Calculated properties

## MgWPt<sub>2</sub> (space group P4/mmm, no. 123)
r²SCAN results
remark: doubtful
Fermi-surface average of v<sub>F</sub>: 5.678 10⁵ m/s

## SnBrI<sub>3</sub> (space group P2<sub>1</sub>, no. 4), at 4 GPa
PET-OMAD-S+D3(BJ) (machine-learned potential) results
average volume per atom: 31 Å^3/atom

## Ra<sub>2</sub>LaMoO<sub>6</sub> (space group Fm-3m, no. 225)
PBEsol results
lowest q = 0 optical phonon frequency ν<sub>opt</sub> (minus sign if imaginary): -40.17 cm^-1

## W<sub>5</sub>Ru<sub>3</sub> (space group P4/mmm, no. 123)
PBEsol results
remark: doubtful: the cell is unstable against strain in DFT
C<sub>11</sub>: 279.5 GPa
C<sub>12</sub>: 371.2 GPa
C<sub>13</sub>: 278.1 GPa
C<sub>33</sub>: 343.0 GPa
C<sub>44</sub>: 110.1 GPa

## MgY<sub>3</sub>S (space group Pm-3m, no. 221)
SCAN results
density of electronic states g(E) within roughly 0.2 eV on either side of the Fermi level: 0.678 states/eV per atom

## NaZnSeH (space group R-3m)
HSE06 results
theoretical band gap: 3.3 eV

## Zr<sub>2</sub>RuRh (space group Fm-3m, no. 225)
PBEsol results
remark: without LO-TO splitting
ω<sub>max</sub>(Γ): 207 cm^-1

## Al<sub>2</sub>S<sub>3</sub> (space group Cm, no. 8)
r²SCAN0 results
theoretical band gap: 3.7 eV
observed: Al2S3 (P61): band gap = 4.1 eV

## Sb<sub>2</sub>Se<sub>5</sub> (space group Fdd2, no. 43)
HSE06 results
remark: doubtful: it includes the strain energy of another functional's geometry
formation energy: -0.1 eV/atom

## Sr<sub>3</sub>Sc<sub>2</sub>O<sub>6</sub> (space group I4/mmm, no. 139)
PBEsol results
electron effective mass: 1.31 m₀

## Al<sub>2</sub>BSb<sub>3</sub> (space group I-4m2, no. 119)
r²SCAN results
G<sub>VRH</sub>: 39.50 GPa
Hill Young's modulus E<sub>H</sub>: 98.62 GPa
C<sub>11</sub>: 121.1 GPa
C<sub>12</sub>: 24.32 GPa
C<sub>13</sub>: 45.26 GPa

## CaAgTeI (space group R-3m, no. 166)
LDA results
electron effective mass: 0.24 m₀

## Ta<sub>4</sub>AlW<sub>5</sub> (space group P4/mmm, no. 123)
PET-OMAD-S (machine-learned potential) results
C<sub>44</sub>: 68.45 GPa
polycrystalline Poisson's ratio ν (Hill average): 0.358
polycrystalline P-wave velocity: 4.366 km s⁻¹
speed of sound (shear waves, polycrystal): 2.052 km s⁻¹
θ<sub>D</sub> from elastic constants: 271.4 K

## MgZn<sub>5</sub>S<sub>4</sub>Se<sub>2</sub> (space group P3m1, no. 156), -1% biaxial strain in the (0001) plane
PBEsol results
low-frequency dielectric constant: 9

## CrB-type YGe
PBEsol results
formation energy: -1.0 eV/atom

## Zr<sub>4</sub>BN<sub>3</sub> (space group Pm-3m, no. 221)
HSE06 results
lowest q = 0 optical phonon frequency ν<sub>opt</sub> (minus sign if imaginary): 208.5 cm^-1

## Sc2ZnPd (space group Fm-3m)
PBEsol results
average volume per atom: 18 Å^3/atom

## BeCd<sub>2</sub>Hg<sub>2</sub>Se<sub>5</sub> (space group I-4m2, no. 119)
LDA results
formation energy: -0.4 eV/atom

## WTe<sub>3</sub>Se<sub>8</sub> (space group R-3m, no. 166), at 1 GPa
r²SCAN+rVV10 results
cell parameter a: 7.850 Å
length of lattice vector c: 17.75 Å
mass per unit volume: 6.303 g cm⁻³
average nearest-neighbor distance: 2.639 Å
d<sub>min</sub>(Te–first shell): 2.799 Å
first-shell Te bond distance (max.): 2.802 Å

## SrCu2Te2 (space group I4/mmm), +2.4% uniaxial strain along [100], other dimensions held
HSE06 results
lowest q = 0 optical phonon frequency ν<sub>opt</sub> (minus sign if imaginary): 39.20 cm^-1

## BaPb<sub>5</sub>Sr<sub>2</sub>Ta<sub>4</sub>O<sub>18</sub> (space group P-6, no. 174)
r²SCAN+rVV10 results
electron effective mass: 1.18 m₀

## PbSb2O6-type CaSb<sub>2</sub>O<sub>6</sub>, -3% biaxial strain in the (0001) plane
PBEsol results
cell parameter a: 5.119 Å
length of lattice vector c: 5.180 Å
mass per unit volume: 5.362 g cm⁻³
average nearest-neighbor distance: 2.029 Å
d<sub>min</sub>(Sb–first shell): 1.988 Å
first-shell Sb bond distance (max.): 1.988 Å
observed: unstrained CaSb2O6 (P-31m): a = 5.22, c = 5.01 Å

## Sr<sub>2</sub>Rh<sub>3</sub>Al (space group R-3m, no. 166), on the lattice of Ca2Rh3Al
PBEsol results
bulk resistivity at room temperature: 19 uOhm cm

## MgCd<sub>3</sub>SeTe<sub>3</sub> (space group Pmm2, no. 25), -2% uniaxial strain along [010]
SCAN results
theoretical direct band gap: 1.093 eV

## NaScH<sub>4</sub> (space group Cmcm, no. 63)
r²SCAN+D3(BJ) results
formation energy: -0.3 eV/atom

## Pb<sub>2</sub>CdS<sub>3</sub> (space group Immm, no. 71), +4.5% biaxial strain in the (001) plane, other dimensions held
DD-RSH-CAM results
theoretical band gap: 1.2 eV

## Zr<sub>5</sub>TiO<sub>6</sub> (space group P-6, no. 174)
PBEsol results
average volume per atom: 12 Å^3/atom

## Zr<sub>2</sub>C (space group P-3m1, no. 164)
PBEsol results
lowest q = 0 optical phonon frequency ν<sub>opt</sub> (minus sign if imaginary): 175.4 cm^-1

## ordered LaTe<sub>0.5</sub>S<sub>0.5</sub> (space group R3m, no. 160), on the lattice of Y2TeS
WC results
density of electronic states g(E) within roughly 0.2 eV on either side of the Fermi level: 0.193 states/eV per atom
Fermi-surface average of v<sub>F</sub>: 3.617 10⁵ m/s

## TiGe<sub>2</sub>C<sub>3</sub> (space group P6<sub>3</sub>mc, no. 186)
PBEsol results
C<sub>13</sub>: 81.97 GPa
C<sub>33</sub>: 358.8 GPa
C<sub>44</sub>: 51.08 GPa
polycrystalline Poisson's ratio ν (Hill average): 0.286
polycrystalline P-wave velocity: 7.523 km s⁻¹
speed of sound (shear waves, polycrystal): 4.121 km s⁻¹

## YPdZn<sub>4</sub> (space group R3m, no. 160)
HSE06 results
theoretical band gap: 0.0 eV

## Ba<sub>4</sub>RhAsBrCl (space group P2/m, no. 10), +2% uniaxial strain along [010]
PBEsol results
theoretical direct band gap: 0.988 eV